Simulation summary

amorphous InGaZnO4 with 6.9 OH groups/nm², Si atom (in SiH2; bonded to 2 H, and to 2 O of the surface) of the adsorbed product of the step O-H* + O-SiH3* → (O)2SiH2* + H2 (earlier: SiH3(NiPr2) binds at O-H and loses NiPr2 as HNiPr2), surface coverage 0.86 nm⁻² by r2SCAN ΔSCF on r2SCAN+rVV10 geometries (remark: not checked against measurements; one small patch, and a learned potential made the glass; the surface is metastable, as it has a lower form; the product may have lower forms) => ΔBE(Si 2p3/2) vs. Si bonded to 3 H and N in SiH3(NiPr2)(g) -0.37 eV, initial-state part of the Si 2p3/2 shift (relative to Si bonded to 3 H and N in gaseous SiH3(NiPr2)) 0.36 eV, final-state (screening) part of the Si 2p3/2 shift (relative to Si bonded to 3 H and N in gaseous SiH3(NiPr2)) -0.73 eV
unpassivated silicon (100) in the p(2×2) tilted-dimer structure, Si atom (in CH3Cl2Si; bonded to C and 2 Cl, and to Si of the surface) of reacted SiMeCl3 (split into CH3Cl2Si (on Si) and Cl (on Si)), surface coverage 0.85 nm⁻² by r2SCAN ΔSCF on r2SCAN+rVV10 geometries (remark: not checked against measurements; other products may be lower) => core-level Si 2p3/2 binding-energy shift (relative to Si bonded to C and 3 Cl in gaseous SiMeCl3) -2.51 eV, initial-state part of the Si 2p3/2 shift (relative to Si bonded to C and 3 Cl in gaseous SiMeCl3) -0.45 eV, final-state (screening) part of the Si 2p3/2 shift (relative to Si bonded to C and 3 Cl in gaseous SiMeCl3) -2.06 eV
amorphous SiO2 with 4.1 OH per nm², Si atom (in C2H6ClSi; bonded to 2 C and Cl, and to O of the surface) of the adsorbed product of the step O-H* + SiMe3Cl → O-SiMe2Cl* + CH4, coverage 0.69 per nm² by PBEsol ΔSCF on r2SCAN+rVV10 geometries (remark: not checked against measurements; one small patch, and a learned potential made the glass; the surface is metastable, as it has a lower form; the product may have lower forms) => Si 2p3/2 binding energy shift relative to Si bonded to 3 C and one Cl in gas-phase SiMe3Cl 0.80 eV
Ru(0001)-(1×1)-H with H in all fcc hollows, Si atom (in C7H20NSi, which has no bond to the surface; bonded to 3 C and N) of reacted SiMe3(NEt2) (turned into C7H20NSi (with H from the slab, with no bond to the surface)), surface coverage 0.99 nm⁻² by RPBE ΔSCF on r2SCAN+rVV10 geometries (remark: not checked against measurements; other products may be lower; the hole is probably overscreened in this small cell; a charge-transfer final state, so the main line may lie higher) => core-level Si 2p3/2 binding-energy shift (relative to Si bonded to N and 3 C in gaseous SiMe3(NEt2), after adding the adsorbate-free surface's work function) 1.72 eV
clean Rh(111) surface, Si atom (bonded to 4 Cl) of intact adsorbed SiCl4, surface coverage 1.01 nm⁻² by PBEsol ΔSCF on r2SCAN+rVV10 geometries (remark: not checked against measurements; at best metastable, as a reacted form is lower) => ΔEB(Si 2p3/2) relative to Si bound to 4 Cl in SiCl4(g), with the adsorbate-free work function φ added to the Fermi-referenced EB -1.58 eV
hydroxylated monoclinic ZrO2(-111), with 4.5 bridging OH per nm², Si atom (bonded to 2 N and 2 C) of intact adsorbed SiMe2(NMe2)2, coverage 0.75 per nm² by HSE06 ΔSCF on r2SCAN+rVV10 geometries (remark: not checked against measurements; a bond of the surface opens) => silicon 2p3/2 binding energy minus that of silicon bonded to 2 nitrogen and 2 carbon atoms in gaseous SiMe2(NMe2)2 0.34 eV
bare α-Al2O3(0001), Si atom (bonded to 2 H and 2 N, and to O of the surface) of intact adsorbed SiH2(NEt2)2, coverage 0.73 per nm² by r2SCAN ΔSCF on r2SCAN+rVV10 geometries (remark: not checked against measurements; partly dissociated, with a bond stretched by over 18%) => core-level Si 2p3/2 binding-energy shift (relative to Si bonded to 2 H and 2 N in gaseous SiH2(NEt2)2) 0.36 eV, initial-state part of the Si 2p3/2 shift (relative to Si bonded to 2 H and 2 N in gaseous SiH2(NEt2)2) 1.38 eV, final-state (screening) part of the Si 2p3/2 shift (relative to Si bonded to 2 H and 2 N in gaseous SiH2(NEt2)2) -1.02 eV
β-Si3N4(0001) surface with 6.0 NH2 and 6.0 NH groups per nm², Si atom (in C3H7Cl2Si; bonded to C and 2 Cl, and to N of the surface) of the adsorbed product of the step N-H* + Si(nPr)Cl3 → N-Si(nPr)Cl2* + HCl, surface coverage 0.67 nm⁻² by PBEsol ΔSCF on r2SCAN+rVV10 geometries (remark: not checked against measurements; the product may have lower forms) => core-level Si 2p3/2 binding-energy shift (relative to Si bonded to C and 3 Cl in gaseous Si(nPr)Cl3) -2.58 eV
bare AlN(10-10) surface, Si atom (bonded to 4 F) of intact adsorbed SiF4, surface coverage 1.08 nm⁻² by HSE06 ΔSCF on r2SCAN+rVV10 geometries (remark: not checked against measurements; at best metastable, as a reacted form is lower; less sure, as electrons probably drifted into a level that the hole pulls down) => XPS chemical shift of Si 2p3/2 vs. Si bonded to 4 F in SiF4(g) -0.12 eV
bare RuAl(110) surface, Si atom (bonded to 3 H and N) of intact adsorbed SiH3(NiPr2), surface coverage 1.00 nm⁻² by RPBE ΔSCF on r2SCAN+rVV10 geometries (remark: not checked against measurements; at best metastable, as a reacted form is lower; the hole is probably overscreened in this small cell; a charge-transfer final state, so the main line may lie higher) => Si 2p3/2 core-level shift with respect to gaseous SiH3(NiPr2) (its Si bound to 3 H and N) after addition of the adsorbate-free surface work function -0.63 eV
Ir(111), with a quarter layer of O in fcc hollows (2×2), Si atom (bonded to H and 3 C) of intact adsorbed SiHMe3, coverage 0.98 per nm² by r2SCAN ΔSCF on r2SCAN+rVV10 geometries (remark: not checked against measurements; at best metastable, as a reacted form is lower) => core-level Si 2p3/2 binding-energy shift (relative to Si bonded to H and 3 C in gaseous SiHMe3, after adding the adsorbate-free surface's work function) -0.20 eV, initial-state part of the Si 2p3/2 shift (relative to Si bonded to H and 3 C in gaseous SiHMe3, after adding the adsorbate-free surface's work function) 2.29 eV, final-state (screening) part of the Si 2p3/2 shift (relative to Si bonded to H and 3 C in gaseous SiHMe3, after adding the adsorbate-free surface's work function) -2.49 eV
Mo(110) surface with a 1/2 ML (2×1) oxygen overlayer in threefold sites, Si atom (in C3H9Si; bonded to 3 C, and to O of the surface) of the adsorbed product of the step SiMe3(NMe2) → SiMe3* + NMe2*, surface coverage 0.89 nm⁻² by RPBE ΔSCF on r2SCAN+rVV10 geometries (remark: not checked against measurements; the product may have lower forms) => core-level Si 2p3/2 binding-energy shift (relative to Si bonded to N and 3 C in gaseous SiMe3(NMe2), after adding the adsorbate-free surface's work function) 0.15 eV
p(2×2) asymmetric-dimer phase of clean Si0.5Ge0.5(100), Si atom (in H2ISi; bonded to 2 H and I, and to Ge of the surface) of reacted SiH2I2 (split into H2ISi (on Ge and Si) and I (on Si)), surface coverage 0.82 nm⁻² by HSE06 ΔSCF on r2SCAN+rVV10 geometries (remark: not checked against measurements; one random arrangement of the alloy; other products may be lower; less sure, as electrons probably drifted into a level that the hole pulls down) => ΔBE(Si 2p3/2) vs. Si bonded to 2 H and 2 I in SiH2I2(g) -2.14 eV
bare cubic TaN(100), distorted, Si atom (bonded to N of the surface) of reacted SiH4 (split into SiH2 (on N and Ta) and 2 × H (on Ta)), coverage 0.65 per nm² by RPBE ΔSCF on r2SCAN+rVV10 geometries (remark: not checked against measurements; the thin slab distorts; the surface is metastable, as it has a lower form; the slab is probably too thin, so it may be 0.4 eV off; other products may be lower) => ΔEB(Si 2p3/2) relative to Si bound to 4 H in SiH4(g), with the adsorbate-free work function φ added to the Fermi-referenced EB -3.12 eV
clean W(110) surface, Si atom (in C5H15N2Si; bonded to 2 N and C, and to 2 W of the surface) of reacted SiMe2(NMe2)2 (split into C5H15N2Si (on W) and CH3 (on W)), surface coverage 0.88 nm⁻² by PBEsol ΔSCF on r2SCAN+rVV10 geometries (remark: not checked against measurements; other products may be lower) => core-level Si 2p3/2 binding-energy shift (relative to Si bonded to 2 N and 2 C in gaseous SiMe2(NMe2)2, after adding the adsorbate-free surface's work function) -0.75 eV
bare Cu(111), Si atom (bonded to H and 3 N) of intact adsorbed SiH(NMe2)3, coverage 1.14 per nm² by r2SCAN ΔSCF on r2SCAN+rVV10 geometries (remark: not checked against measurements) => core-level Si 2p3/2 binding-energy shift (relative to Si bonded to H and 3 N in gaseous SiH(NMe2)3, after adding the adsorbate-free surface's work function) -0.13 eV, initial-state part of the Si 2p3/2 shift (relative to Si bonded to H and 3 N in gaseous SiH(NMe2)3, after adding the adsorbate-free surface's work function) 1.88 eV, final-state (screening) part of the Si 2p3/2 shift (relative to Si bonded to H and 3 N in gaseous SiH(NMe2)3, after adding the adsorbate-free surface's work function) -2.01 eV